Calculated properties

Na2Li2PbSb2 (R-3m), (10-11) surface, 8.4 Å film by r²SCAN => surface energy 0.51 J/m2
In5Ga2As2Sb5 (R3m), neutral Sb vacancy (site 3 of 5), 42-atom cell by r²SCAN => mean outward shift of the defect site's first shell of neighbours -0.330 Å, largest shift of a host atom 0.561 Å
CuSiAsS (R3m) by PET-OMAD-S (machine-learned potential) => elastic constant C44 30.90 GPa, Poisson's ratio (Hill average) 0.301, longitudinal speed of sound in a polycrystal 5.487 km/s, transverse speed of sound in a polycrystal 2.927 km/s, elastic Debye temperature 366.6 K
TaSn$_{2}$VTe$_{2}$Se$_{6}$ (Pm, No. 6) by r2SCAN+D3(BJ) => volume 26.2 Å³/atom
AlPd$_{3}$Sc$_{2}$ (P$\bar{3}$m1, No. 164), (10$\bar{1}$0) slab, film thickness 3.9 Å by r²SCAN => work function 3.67 eV
AgPd$_{3}$ (P6$_{3}$/mmc, No. 194), (0001) slab, film thickness 9.1 Å by r²SCAN => surface energy 1.31 J/m2
Ni$_{5}$Cr (P4/mmm, No. 123), (110) slab, film thickness 6.9 Å by TM (remark: doubtful) => work function 4.88 eV
lanthanum diphosphide (LaP$_{2}$) (Cc, No. 9), La-site Ba (Ba$_{La}$) (site 3 of 4), 1/8 substitution by GGA-PBEsol => calculated widest gap near the Fermi level 0.489 eV, calculated gap between filled and empty levels 0.000 eV